Calculated properties

tetragonal Hf5NiRu4 (P4/mmm) / r2SCAN meta-GGA / absolute local spin moment on Ni including SOC 0.66 μB
orthorhombic La2FeSn4 (Amm2) / r2SCAN meta-GGA / absolute local spin moment on Fe including SOC 2.65 μB
tetragonal Hf4NbGa3 (I4/mcm) / r2SCAN meta-GGA / absolute local spin moment on Hf including SOC 0.20 μB / net spin moment μS from a spin-orbit calculation 1.30 μB per formula unit
cubic Cs3Pu4Cl12 (Im-3) / r2SCAN+U / absolute local spin moment on Pu including SOC 5.16 μB / net spin moment μS from a spin-orbit calculation 22.45 μB per formula unit
tetragonal La2Ni3RuSb4 (P-4m2) / r2SCAN meta-GGA / absolute local spin moment on Ru including SOC 0.61 μB / net spin moment μS from a spin-orbit calculation 1.01 μB per formula unit
monoclinic Gd2Sc2BI5 (C2/m) / r2SCAN+rVV10 / absolute local spin moment on Gd including SOC 7.05 μB
Ag3ReBr6Cl2 (C2/m) / r2SCAN+rVV10 / absolute local spin moment on Re including SOC 1.63 μB / net spin moment μS from a spin-orbit calculation 1.95 μB per formula unit
orthorhombic RbMnThSe3 (Cmcm) / r2SCAN+rVV10 / absolute local spin moment on Mn including SOC 3.85 μB / net spin moment μS from a spin-orbit calculation 4.00 μB per formula unit
hexagonal LaCo6Sn6 (P6/mmm) / r2SCAN meta-GGA / absolute local spin moment on Co including SOC 1.49 μB
orthorhombic Sc5ZrAu6 (Immm) / r2SCAN meta-GGA / absolute local spin moment on Zr including SOC 0.56 μB
monoclinic LiTl2Cr3F12 (C2) / r2SCAN+U / absolute local spin moment on Cr including SOC 2.35 μB
cubic HfZrCoIr (F-43m) / r2SCAN meta-GGA / absolute local spin moment on Co including SOC 1.70 μB / absolute local spin moment on Ir including SOC 0.27 μB / net spin moment μS from a spin-orbit calculation 1.76 μB per formula unit